First-principles data

HSE06 predicts that a Nb–F defect pair (NbZr–FO) in baddeleyite (zirconia) (charge 0, spin 1, on the O site with 3 Zr at a mean 2.09 Å, about C1 symmetry, nucleus: O with 2 Zr at 2.04 to 2.07 Å and 1 Nb at 2.13 Å, 2.13 Å from the atom with the most spin) has a principal component of A(¹⁷O) with the smallest absolute value of -1.07 MHz, a ¹⁷O HFC principal value A$_{ii}$ (second largest in magnitude) of 1.33 MHz, a ¹⁷O HFC principal value A$_{ii}$ (greatest in magnitude) of 3.07 MHz and a core spin-polarisation contribution to A$_{iso}$(¹⁷O) of 0.33 MHz.
HSE06 predicts that Cl on O's site next to Si on Al's site in alpha-Al2O3 (space group R-3c) (charge +1, spin 1/2, about C1 symmetry, nucleus: O with 1 Si at 1.72 Å and 3 Al at 1.89 to 2.15 Å, 1.72 Å from the atom with the most spin) (remark: this charge is never the stable one) has a principal component of A(¹⁷O) with the smallest absolute value of -59.6 MHz, a ¹⁷O HFC principal value A$_{ii}$ (second largest in magnitude) of -59.9 MHz, a ¹⁷O HFC principal value A$_{ii}$ (greatest in magnitude) of -80.7 MHz and a core spin-polarisation contribution to A$_{iso}$(¹⁷O) of 4.19 MHz.
HSE06 gives Ta on Hf's site in HfO2 (space group Pca21) (charge -1, spin 1, about C1 symmetry, nucleus: O with 3 Hf at 2.14 to 2.20 Å and 1 Ta at 2.17 Å, 2.17 Å from the atom with the most spin) (remark: the electron may be partly the host's own) a principal component of A(¹⁷O) with the smallest absolute value of -0.51 MHz, a ¹⁷O HFC principal value A$_{ii}$ (second largest in magnitude) of 1.07 MHz, a ¹⁷O HFC principal value A$_{ii}$ (greatest in magnitude) of 4.51 MHz and a core spin-polarisation contribution to A$_{iso}$(¹⁷O) of 0.91 MHz.
HSE06 predicts that C on O's site next to Si on Hf's site in HfZrO4 (space group Pc) (polar orthorhombic phase, Hf and Zr in alternate (001) planes, charge +1, spin 1/2, on the O site with 2 Hf and 1 Zr at a mean 2.11 Å, about C1 symmetry, nucleus: O with 1 C at 1.44 Å, 1 Hf at 2.13 Å and 2 Zr at 2.26 to 2.87 Å, 1.44 Å from the atom with the most spin) has a principal component of A(¹⁷O) with the smallest absolute value of 5.24 MHz, a ¹⁷O HFC principal value A$_{ii}$ (second largest in magnitude) of 7.67 MHz, a ¹⁷O HFC principal value A$_{ii}$ (greatest in magnitude) of -33.3 MHz and a core spin-polarisation contribution to A$_{iso}$(¹⁷O) of 9.44 MHz.